DFT results

At the DFT (PBEsol) level, InRhNbNa in F-43m shows a bulk modulus B of 133 GPa. According to PET-OMat-S (machine-learned potential), Al$_{3}$Au$_{2}$NiZrSc$_{2}$ in Amm2 has a bulk modulus B of 109 GPa. According to PET-OMat-S (machine-learned potential), CuNbTi in P4/nmm has a bulk modulus B of 135 GPa. According to DFT (PBEsol), InGa2BAs4 in R3m has a bulk modulus B of 72 GPa. At the SevenNet-0 (machine-learned potential) level, Ga$_{3}$La$_{3}$Ge in Imm2 shows a bulk modulus B of 57 GPa. According to DFT (PBEsol), KAgO2 in P2/m has a bulk modulus B of 51 GPa. According to r2SCAN meta-GGA, Nb$_{2}$SrBa$_{3}$O$_{9}$ in P-3m1 has a bulk modulus B of 98 GPa. At the SevenNet-l3i5 (machine-learned potential) level, Ni$_{2}$La$_{3}$Ge$_{2}$ in Immm shows a bulk modulus B of 58 GPa. According to DFT (PBEsol), Ti7VC4 in R3m has a bulk modulus B of 147 GPa. According to r2SCAN meta-GGA, B2Al3N5 in Imm2 has a bulk modulus B of 259 GPa. At the DFT (PBEsol) level, GaPTe2Se2 in P1 shows a bulk modulus B of 21 GPa. According to DFT (PBEsol), Al$_{2}$In$_{3}$AsSb$_{4}$ in C2 has a bulk modulus B of 50 GPa. According to MACE-MPA-0+D3(BJ) (machine-learned potential), Ti$_{2}$Zr$_{3}$S$_{10}$ in C2/m has a bulk modulus B of 45 GPa. At the MACE-MPA-0 (machine-learned potential) level, Cu5NiSn2 in Pmm2 shows a bulk modulus B of 117 GPa. At the SevenNet-l3i5 (machine-learned potential) level, W$_{2}$Cr$_{3}$V$_{3}$ in C2 shows a bulk modulus B of 239 GPa. According to MACE-MPA-0 (machine-learned potential), Mg2GeSi2O8 in C2/m has a bulk modulus B of 116 GPa. At the PET-OMat-S (machine-learned potential) level, AlAu$_{2}$Ca in Pnma shows a bulk modulus B of 70 GPa. At the rVV10 level, Bi$_{3}$SbS$_{2}$Se$_{4}$ in Pm shows a bulk modulus B of 37 GPa. At the DFT (PBEsol) level, Ga$_{2}$Zn$_{2}$Ag$_{7}$ in Imm2 shows a bulk modulus B of 107 GPa. According to MACE-MPA-0 (machine-learned potential), Pd$_{6}$ScY$_{3}$Mg$_{2}$ in I4mm has a bulk modulus B of 88 GPa. According to r2SCAN meta-GGA, WCr5 in P-1 has a bulk modulus B of 281 GPa. At the r2SCAN+D3(BJ) level, TaCl$_{3}$Br in C2/m shows a bulk modulus B of 18 GPa. According to DFT (PBEsol), Bi$_{2}$TiHf$_{3}$P$_{2}$ in P3m1 has a bulk modulus B of 120 GPa. According to DFT (PBEsol), Al2Se2Te in I41md has a bulk modulus B of 24 GPa.